Computed values

With DD-PBE0 on HSE06 geometries, we obtain for Au on Ga's site in beta-Ga2O3 in C2/m (charge -1, spin 1/2, on the Ga site with 6 O at a mean 2.00 Å, about C1 symmetry) a net spin on all the Au atoms of 0.59 electrons, a net spin on all the Ga atoms of 0.01 electrons and a net spin on all the O atoms of 0.40 electrons.